Crystal & Symmetry & Method & Result \\
\hline
AsHf$_2$PRh$_2$ & P$\bar{4}$m2, no. 115 & optB88-vdW & elastic constant C13 131.4 GPa; elastic constant C33 209.0 GPa; elastic constant C44 67.17 GPa; Poisson's ratio (Hill average) 0.346; longitudinal speed of sound in a polycrystal 4.750 km/s; transverse speed of sound in a polycrystal 2.304 km/s \\
MoSi2-type PdTi$_2$ & I4/mmm, no. 139 & DFT (r2SCAN) & elastic constant C13 126.1 GPa; elastic constant C33 186.8 GPa; elastic constant C44 88.94 GPa; Poisson's ratio (Hill average) 0.307; longitudinal speed of sound in a polycrystal 5.883 km/s; transverse speed of sound in a polycrystal 3.102 km/s \\
AsLa$_2$Te & R$\bar{3}$m, no. 166 & DFT (PBEsol) & elastic constant C13 52.49 GPa; elastic constant C33 94.18 GPa; elastic constant C44 55.44 GPa; Drude plasma energy (mean over directions) 3.659 eV; Drude plasma energy (in the basal plane) 3.850 eV; Drude plasma energy (along c) 3.242 eV \\
Ga$_4$P$_4$SZn & R3m, no. 160 & DFT (PBEsol) & elastic constant C13 40.66 GPa; elastic constant C33 166.9 GPa; elastic constant C44 42.72 GPa; Poisson's ratio (Hill average) 0.253; longitudinal speed of sound in a polycrystal 5.974 km/s; transverse speed of sound in a polycrystal 3.434 km/s \\
MoRh & P$\bar{6}$m2, no. 187 & DFT (PBEsol) & elastic constant C13 183.0 GPa; elastic constant C33 544.7 GPa; elastic constant C44 142.9 GPa; Poisson's ratio (Hill average) 0.314; longitudinal speed of sound in a polycrystal 6.287 km/s; transverse speed of sound in a polycrystal 3.273 km/s \\
Cu$_2$RhTi & I4/mmm, no. 139 & DFT (PBEsol) & elastic constant C13 145.2 GPa; elastic constant C33 262.2 GPa; elastic constant C44 112.8 GPa; Drude plasma energy (mean over directions) 4.294 eV; Drude plasma energy (in the basal plane) 4.674 eV; Drude plasma energy (along c) 3.411 eV \\
BiGaO$_6$Se & P312, no. 149 & DFT (PBEsol) & elastic constant C13 94.34 GPa; elastic constant C33 197.8 GPa; elastic constant C44 74.16 GPa; Poisson's ratio (Hill average) 0.305; longitudinal speed of sound in a polycrystal 5.897 km/s; transverse speed of sound in a polycrystal 3.121 km/s \\
VNi & P4/mmm & HISS & elastic constant C13 146.8 GPa; elastic constant C33 422.7 GPa; elastic constant C44 130.2 GPa; Poisson's ratio (Hill average) 0.320; longitudinal speed of sound in a polycrystal 6.761 km/s; transverse speed of sound in a polycrystal 3.477 km/s \\